DFT results

Task: estimate the DFT-PBEsol result for Sr8Cu7Pd (P-6m2, no. 187) (dopants on mutually distant sites) (remark: doubtful).
Answer: interaction energy of the pair (negative for attraction) 0.045 eV

Task: estimate the DFT (LDA) result for Cs2KRbCa4Bi4 (I4mm).
Answer: computed band gap 1.06 eV

Task: estimate the DFT (r2SCAN) result for the (110) surface of Ti4VGa5 (P4/mmm, no. 123) (slab thickness = 5.8 Å) (remark: doubtful).
Answer: work function 4.09 eV

Q: What does hybrid DFT (HSE06) give for a neutral Al vacancy (site 1 of 3) in GaAlSb2 (Pmm2) (24-atom cell, from the pure elements) (remark: doubtful: it includes the strain energy of another functional's geometry)?
A: The formation energy is 3.17 eV.